ZB InAs, N replacing As (N_As) / DFT-HSE06 / closest nitrogen–indium distance, charge state 0: 2.27 Å / magnitude of the N displacement from its lattice site for defect charge 0: 0.00 Å
gaseous HfCp(OMe)2, name: (cyclopentadienyl)dimethoxohafnium / ωB97M-V//ωB97X-D3(BJ) / positive-ion energy change on relaxing from the neutral's geometry: -0.15 eV
gas-phase reaction Ge(OAc)2 → Ge(OAc) + OAc / r2SCAN-D4//PBE0-D3(BJ) (remark: not checked against measurements) / BDE_298: 373.3 kJ/mol
amorphous MoO3 with 4.1 × 10¹⁴ OH/cm² (model of Mo native oxide), reaction O-H* + HfI4 → O-HfI3* + HI, 1.46 nm² supercell / HSE06-D3(BJ)//r2SCAN+rVV10 (remark: r2SCAN+rVV10 missed its lab check on barriers; includes a rearrangement of the surface; one patch of a glass that a learned potential made) / surface reaction barrier starting from the adsorbed state: 0.51 eV
zinc-blende Si0.5Ge0.5, complex formed by H in an interstitial position and P replacing Si (H_i–P_Si), an ordered alloy, charge 0, atom: Ge with 3 Si at 2.42 Å and 1 P at 2.73 Å, 2.7 Å from the defect / PBEsol ΔSCF on r2SCAN geometries (remark: such values missed their lab check; one k-point can split like atoms by about 0.3 eV) / ΔBE(Ge 2p) vs. defect-free bulk: -0.50 eV
rhombohedral perovskite AlLaO3, oxygen–aluminum divacancy (v_O–v_Al), most favourable atomic arrangement for each defect charge / DFT-r2SCAN (remark: rough, as the host's stress is far from linear; not checked against measurements) / V_rel (q = -2, EF = VBM): 4.6 Å³ / relaxation volume for q = -2, EF at the CBM: 6.5 Å³
P substituting for Al at the coincidence interface of Al3Sc(111) with Ru(0001), one solute atom per 0.87 nm², matched at 3:13 surface cells, rotated by 16.1°, Ru strained by 2.7% and 2.7% / DFT-r2SCAN (remark: this method missed its lab check; an idealized interface, with no sites tried inside the Ru; the conductor would break within itself first) / Rice-Wang change in cleavage work per impurity atom (negative when embrittling), impurity left on the Al3Sc side of the cleaved interface: -0.37 eV / W_sep(segregated) − W_sep(clean) per unit area, solute on the Al3Sc fracture surface: -0.07 J/m²
CH3N(C)CH2CN(CH)CH3/Co(0001) / rev-vdW-DF2 / Bader charge on the adsorbate (net): -1.01 e / adsorbate-induced work function change, one adsorbate per 0.85 nm²: -1.78 eV / highest harmonic vibrational frequency of the adsorbate: 3025 cm^-1
amorphous Si2N2O with surface coverages of 1.7 nm⁻² for NH2, 3.4 nm⁻² for OH and 3.4 nm⁻² for NH, reaction N-H* + Si2H6 → N-SiH3* + SiH4, 1.18 nm² supercell / HSE06-D3(BJ)//r2SCAN+rVV10 (remark: r2SCAN+rVV10 missed its lab check on barriers; its edge-sharing tetrahedra may be unusually reactive; one patch of a glass that a learned potential made; the slab has a lower form) / surface reaction barrier starting from the adsorbed state: 1.73 eV / transition-state level, with the zero of energy at the separated reactants: 1.14 eV
the reaction SiH2I2* → SiH2I* + I* on Si-terminated tetragonal MoSi2(112) precovered with 16.9 Si per nm², 1.24 nm² cell / harmonic transition-state theory on optB88-vdW//rev-vdW-DF2 (remark: the same calculation in rev-vdW-DF2 missed its lab check on clean surfaces' barriers; the layer has a lower arrangement that the search missed; the surface itself rearranges; counts from the reactant's rearranged layer) / reactive sticking coefficient at 300 °C (log10): -0.3
CHNH2* → CHNH* + H* on Rh(111) / RPBE//rev-vdW-DF2 (remark: not checked against measurements) / ΔE of reaction with adsorbates at infinite separation: 0.01 eV
amorphous Ga2O3, 14 O atoms (those within 4 Å of the defect) at an O vacancy (charge +2; the missing O was bonded to 3 Ga; nearest metals Ga at 1.9 Å, Ga at 2.1 Å, Ga at 2.3 Å, Ga at 3.0 Å and Ga at 3.1 Å) / DFT-r2SCAN (remark: not checked against measurements; a learned potential made the glass; includes a lasting rearrangement of the glass; without the cell's charged background, about 0.2 eV higher per unit of positive charge) / mean initial-state ΔEB(O 1s) relative to the same atoms with no defect: 0.00 eV